Calculated properties

With PBE0-D3(BJ)//ωB97X-D3(BJ), we obtain for the gas-phase dissociative ionization e⁻ + SiMe(NH2)2 → Si(NH2)2⁺ + CH3 + 2 e⁻ (remark: not checked against measurements) a thermochemical threshold energy at 0 K of 9.85 eV.

Calculations on the band of the symmetric Si-H stretch of SiH3 bonded to Ge (one mode per cell) at the reacting site after the step SiH4(g) → SiH3* + H* (at neighbouring atoms of two dimers in one row (bare Ge and bare Ge)) on clean Si(001)-2×1 (2.4 nm² cell) with GGA-PBEsol (remark: not checked against measurements; the product may have lower forms) yield an infrared intensity (per cell, field normal to the surface) of 18 km/mol.

Calculations on a Nb dopant on a C site (Nb_C) in beta-carborundum with r²SCAN yield a distance from the Nb atom to its nearest neighbour, C (charge +3) of 2.14 Å, a displacement of the Nb atom from the lattice site (charge +3) of 1.34 Å, a distance from the Nb atom to its nearest neighbour, C (charge +2) of 2.27 Å, a displacement of the Nb atom from the lattice site (charge +2) of 1.11 Å, a distance from the Nb atom to its nearest neighbour, Si (charge +1) of 2.29 Å and a displacement of the Nb atom from the lattice site (charge +1) of 0.95 Å.

Calculations on orthorhombic BaPb [#63] (structure optimized with r2SCAN, axes chosen so that b > a > c) with r2SCAN + SOC + Boltzmann transport with a constant mean free path (remark: the same calculation in r2SCAN missed its lab check; a component's sign depends on the scattering that is assumed; so anisotropic that a polycrystal's value can lie far from the mean) yield an ordinary weak-field Hall coefficient at 295 K (negative if electron-like) (field along a) of -50.4 ×10⁻¹⁰ m³/C, an ordinary weak-field Hall coefficient at 295 K (negative if electron-like) (field along b) of 11.8 ×10⁻¹⁰ m³/C, an ordinary weak-field Hall coefficient at 295 K (negative if electron-like) (field along c) of -39.2 ×10⁻¹⁰ m³/C and an ordinary weak-field Hall coefficient at 295 K (negative if electron-like) (averaged over directions) of -25.9 ×10⁻¹⁰ m³/C.

Calculations on P segregated to the coincidence interface between Rh(111) and N-terminated wurtzite AlN(000-1) (solute coverage 1 atom per 0.75 nm², 4:3 coincidence cell, 30° rotation, AlN strained -0.1% and -0.1%) with r²SCAN (remark: not checked against measurements; an idealized interface, with no sites tried inside the AlN; includes a transfer of charge that parted faces wouldn't have) yield a free-surface segregation energy from a substitutional site in bulk Rh (negative if bound) (solute on the AlN fracture surface) of -2.55 eV.

Calculations on SiF(SiH3)3 + H3PO4 → HF + Si(SiH3)3(OP(O)(OH)2) in aqueous solution (1 M undissociated species in pure water, implicit solvent only) with ωB97M-V/SMD//B3LYP-D4 (remark: checked against only a few measurements; the continuum hydrates HF too weakly) yield a Gibbs energy of reaction at 25 °C of 31.5 kJ/mol and an electronic energy of reaction of 18.8 kJ/mol.

Calculations on the reaction AlCl3 → AlCl2* + Cl* at a full inhibitor layer of aniline (bound by aniline → C6H6N* + ½ H2; 1.9 per nm²), less one molecule per cell, on clean (0001) facet of Ru (slab cell with a surface area of 1.57 nm²) with optB88-vdW//r2SCAN+rVV10 (remark: not checked against measurements) yield a transition-state energy (relative to the separated reactants) of -2.42 eV, an activation barrier (from the adsorbed state) of 0.05 eV, a shift of the transition-state energy by the inhibitor (inhibited less uninhibited surface, each at its best site) of -0.22 eV and a reaction energy (from the separated reactants to the adsorbed products) of -2.78 eV.

With harmonic transition-state theory on rev-vdW-DF2, we obtain for the reaction NH* → H* + N* on N-terminated ε-TaN(10-11) (remark: this method missed its lab check on barriers) a log10 of the forward rate constant in s⁻¹ (200 °C) of -2.6, a log10 of the forward rate constant in s⁻¹ (300 °C) of 0.1, a log10 of the forward rate constant in s⁻¹ (400 °C) of 2.0 and a log10 of the backward rate constant in s⁻¹ (300 °C, per site at unit coverages) of -0.9.

Calculations on the band of the Si-O stretch of OH bonded to Si (mixed with the bend of CH bonded to two C and Hf; motion of the slab's own bonds; the lower in wavenumber of 2 such; 2 modes per cell) at the reacting site after the step O-H* + HfCp(NMe2)3 → O-Hf(C5H5)(NMe2)2* + HNMe2 on alpha-cristobalite SiO2 (101) surface carrying 4.9 × 10¹⁴ single silanols/cm² (A_cell = 1.6 nm²) with rev-vdW-DF2 (remark: the product may have lower forms) yield a mean length of the stretching bonds of 1.643 Å.

With r2SCAN + T-matrix and Boltzmann transport, we obtain for V on Al's site in zinc-blende AlAs [F-43m] (neutral, 2 unpaired electrons, 1e20 defects/cm³, 300 K, relaxation-time approximation) (remark: this method missed its lab check; leaves out scattering by the defect's spin or reorientation) a phonon frequency (below which 50% of the heat is carried) of 2.0 THz and a phonon mean free path (below which 50% of the heat is carried) of 290 nm.

With r2SCAN on PBEsol geometries, we obtain for randomly placed interstitial C atoms in cubic nickel monoaluminide (NiAl) [#221] (2.8 per 100 host sites, initial site from a DFT search) (remark: the interstitials may not be on their most stable site; many interstitials left their starting site) a rough share of the projected density of states at the Fermi level (on Ni) of 90 %, a rough share of the projected density of states at the Fermi level (on Al) of 9 % and a rough share of the projected density of states at the Fermi level (on C) of 2 %.

Calculations on one CO2 molecule in phosphosilicate glass (PSG) with P:Si = 1:8 (Si32P4O74 model) (single-cell bottleneck in a ring containing 8 silicon, 2 phosphorus and 10 oxygen atoms, center-to-nearest-atom distance 2.21 Å in the pristine glass, closest approach 2.60 Å between C and O) with rev-vdW-DF2 on r2SCAN+rVV10 geometries (remark: not checked against measurements; the glass is a bond-switching model) yield a barrier to permeation (highest point of the easiest path through the glass, relative to the free gas) of 0.70 eV and a barrier to diffusion (highest point of the easiest path through the glass, relative to the lowest site) of 1.01 eV.